Calculated properties

Calculations on a recoiling B atom in BN (hexagonal BN structure, bonded to 3 N, 192-atom cell at 0 K, at r2SCAN+rVV10's lattice, kicked about 3° off [0001], 88° from pointing at a bonded neighbour, on a line that passes 0.2 Å from the N atom 3.2 Å ahead, one trajectory after a recoil of 39.1 eV) with r2SCAN molecular dynamics yield a recoil atom displacement after 22.97 fs of 2.17 angstrom, a recoil atom displacement after 34.95 fs of 1.48 angstrom, a recoil atom displacement after 50.59 fs of 0.26 angstrom, a recoil atom displacement after 76.27 fs of 0.44 angstrom, a recoil atom displacement after 114.59 fs of 0.55 angstrom and a recoil atom displacement after 171.14 fs of 0.79 angstrom. With r2SCAN molecular dynamics, we obtain for a recoiling In atom in InGaAs2 (ZB with CuAu ordering, 4 As nearest neighbours, 144-atom cell, 0 K, PKA direction ~3° off [001], 50° off the nearest-neighbour bond, straight-line miss distance 2.0 Å at the As atom 1.7 Å ahead, single run at 18.8 eV) a recoil atom displacement after 74.12 fs of 3.40 angstrom, a recoil atom displacement after 112.09 fs of 4.11 angstrom, a recoil atom displacement after 166.35 fs of 4.11 angstrom, a recoil atom displacement after 254.4 fs of 3.97 angstrom, a recoil atom displacement after 375.89 fs of 3.96 angstrom and a recoil atom displacement after 563.39 fs of 4.26 angstrom. Calculations on a recoiling C atom in SiC (F-43m) (bonded to 4 Si, 184-atom cell at 0 K, kicked along [-0.2 -1 -0.57], 29° from pointing at a bonded neighbour, on a line that passes 0.9 Å from the Si atom 1.6 Å ahead, one trajectory after a recoil of 35.7 eV) with r2SCAN molecular dynamics yield a recoil atom displacement after 270.68 fs of 1.18 angstrom.